Task: estimate the r²SCAN result for B31 NiSi.
Answer: maximum first-shell bond length around nickel 2.682 Å

Q: What does PBEsol give for La2NiZn (Amm2, orthorhombic) (3 GPa)?
A: The maximum first-shell bond length around nickel is 3.072 Å and the volume change is -6.258 %.

Q: What does r²SCAN give for Ni3S (Cmcm, orthorhombic) ((001) in-plane biaxial strain of +3%)?
A: The maximum first-shell bond length around nickel is 2.221 Å and the lattice strain perpendicular to the (001) planes is -5.926 %.